Computed values

With G0W0@r²SCAN, we obtain for ThZr3O8 (P-42m) a p-type Fermi surface complexity factor N<sub>v</sub>*K* from G0W0 of 2.1, a hole mass m<sub>h</sub> at the G_0W_0 level (min. over directions) of 1.63 m₀, a one-shot GW effective mass of holes in the heaviest direction of 2.43 m₀, an assured hole complexity factor (G0W0) of 2.1 and an assured DOS mass m<sub>d</sub>* for holes from G₀W₀ of 2.89 m₀. With G0W0@r²SCAN, we obtain for Ag<sub>2</sub>HgGeTe<sub>2</sub>S<sub>2</sub> (C2) a p-type Fermi surface complexity factor N<sub>v</sub>*K* from G0W0 of 0.9, a hole mass m<sub>h</sub> at the G_0W_0 level (min. over directions) of 0.37 m₀, a one-shot GW effective mass of holes in the heaviest direction of 1.47 m₀, an assured hole complexity factor (G0W0) of 0.9 and an assured DOS mass m<sub>d</sub>* for holes from G₀W₀ of 0.49 m₀.